DFT results

[GGA-PBEsol] Au5Ag6Cu [Immm, No. 71], neutral vacancy on the Au sublattice (site 3 of 3), periodic cell with 36 atoms: density of states within about 0.4 eV of the Fermi level = 0.273 states/eV per atom
[MS1] (001) orthorhombic CaZrO3 surface, 8.3 Å thick film (remark: doubtful: it includes the strain energy of another functional's geometry): surface energy = 1.2 J/m²
[r²SCAN+D3(BJ)] MoReS4 [Pc, No. 7]: volume = 18 Å³ per atom
[HSE] Au2In3 [P-3m1], Ag substituting for Au, 25% Ag: density of states within about 0.4 eV of the Fermi level = 0.311 states/eV per atom
[r²SCAN] Pt6Ga8Si [R-3]: lattice constant a = 7.298 Å, lattice constant c = 15.86 Å, density = 11.96 g/cm³, mean distance to the nearest neighbour = 2.528 Å, shortest distance between two atoms = 2.512 Å
[r²SCAN+SOC] InGeGaTe3 [P3m1, No. 156], Zn-for-Ga substitution, substituted fraction x = 1/4 (remark: doubtful: it includes the strain energy of another functional's geometry): substitution energy = 0.0 eV
[GGA-PBEsol] Ir2ZnGa [Fm-3m], neutral Ga vacancy, 32-atom cell (remark: doubtful): density of states within about 0.4 eV of the Fermi level = 0.483 states/eV per atom
[SCAN+rVV10] (110) VAlO3 surface [P2_1/m, No. 11], 10.4 Å thick film (remark: not the ground state): ionization energy = 5.1 eV
[r²SCAN+D3(BJ)-ATM] (100) Ag2CuInS4 surface [I-4, No. 82], 11.2 Å thick film (remark: doubtful: it includes the strain energy of another functional's geometry): surface energy = 0.5 J/m²
[HSE] Pt5Al [P4/mmm, No. 123]: calculated band gap = 0.0 eV
[r²SCAN] pyrite-type PdSe2, Ti-for-Pd substitution, substituted fraction x = 1/8: lattice constant a = 6.232 Å, mean distance from the doped site to its 6 nearest neighbours = 2.565 Å, change in volume per atom = -0.235 %
[LDA] Pb5CdS6 [P-3m1] (remark: doubtful: it includes the strain energy of another functional's geometry): formation energy = -0.6 eV per atom
[LDA] (110) MgAgSn surface [I4/mmm, No. 139], 4.5 Å thick film: work function = 4.0 eV
[r²SCAN] ZrPtIn2 [P4/mmm, No. 123]: volume = 20 Å³ per atom
[r²SCAN] (11-20) Ba2AuN surface [R3m, No. 160], 6.0 Å thick film: mean distance to the nearest neighbour = 2.596 Å, distance between the film's outermost nuclei = 4.278 Å, shortest distance between two atoms = 2.375 Å
[r²SCAN+SOC] BaCuSbSe3 [P-1, No. 2], Cd-for-Sb substitution, substituted fraction x = 1/6 (remark: doubtful: it includes the strain energy of another functional's geometry): substitution energy = -1.1 eV
[r²SCAN] TaRe3S4Te4 [R3m, No. 160], As-for-S substitution (next to 3 Re), substituted fraction x = 1/16: substitution energy = 1.2 eV
[r²SCAN] ordered LaP0.25As0.75 [Cmmm, No. 65]: formation energy = -1.8 eV per atom
[GGA-PBEsol] Ca3MgSO3 [Amm2, No. 38]: volume = 15 Å³ per atom
[HSE12] (110) WPd4Au surface [Pmmm, No. 47], 6.8 Å thick film (remark: doubtful: it includes the strain energy of another functional's geometry): surface energy = 1.6 J/m²
[HSE] (010) La2FeGe4 surface [Amm2, No. 38], 8.7 Å thick film: density of states within about 0.2 eV of the Fermi level = 0.310 states/eV per atom, spin polarisation near the Fermi level = 7.32 %, largest spin moment on one atom = 2.599 μB
[TM] BaFeCoP2 [I-4m2, No. 119]: density of states within about 0.4 eV of the Fermi level = 0.541 states/eV per atom
[r²SCAN] BiSbGeO5 [Cm, No. 8]: electron effective mass = 0.53 electron masses
[r²SCAN] Pt2Ni12Ge7 [P-6, No. 174], Ga-for-Ge substitution (site 1 of 3), substituted fraction x = 1/14: lattice constant a = 10.10 Å, lattice constant c = 2.902 Å, mean distance from the doped site to its 9 nearest neighbours = 2.461 Å, change in volume per atom = -0.184 %
[LDA] CsKIn2I4 [P2/m, No. 10], neutral vacancy on the In sublattice (site 2 of 2), periodic cell with 32 atoms: net spin moment of the cell = 0.950 μB, largest spin moment on one atom = 0.178 μB
[HISS] Cd3ZnSe3Te [Cm, No. 8]: calculated band gap = 1.7 eV
[MGGAC] Pt3In4 [R-3m], neutral Pt interstitial, 28-atom cell: density of states within about 0.4 eV of the Fermi level = 0.401 states/eV per atom
[HSE] SrAl2Te4 [Cccm, No. 66]: calculated widest gap near the Fermi level = 2.257 eV, calculated gap between filled and empty levels = 2.257 eV
[r²SCAN] Y3Ru2In [P4/mmm, No. 123]: formation energy = -0.5 eV per atom
[GGA-PBEsol] Ba4Ca2SnGeTe8 [C2/m, No. 12]: electron effective mass = 0.40 electron masses
[PET-OMat-S (machine-learned potential)] Ti7CuAl6 [P2/m], Mg substituting for Ti (site 2 of 4), 1 in 14: substitution energy = 0.9 eV
[r²SCAN] Mg6ZnAl [P-6m2, No. 187], neutral Al on the Zn site, periodic cell with 48 atoms: mean outward shift of the defect site's first shell of neighbours = 0.019 Å, largest shift of a host atom = 0.022 Å